Computed values

crystal; space group; case; method; remark; result
tetragonal AgMg₂Pt₉; P4/mmm, tetragonal; gold replacing magnesium (Au_Mg), substituted fraction x = 1/8; r2SCAN; -; DOS near E_F (about ±0.4 eV) 0.743 states/eV per atom
Heusler Fe₂MnSi; -; niobium replacing silicon (Nb_Si), substituted fraction x = 1/8; r2SCAN; doubtful; "DOS near E_F (about ±0.4 eV) 0.634 states/eV per atom; spin polarisation of the electronic states near the Fermi level 82.91 %; total magnetic moment per cell 25 Bohr magnetons; maximum local spin moment 2.845 Bohr magnetons"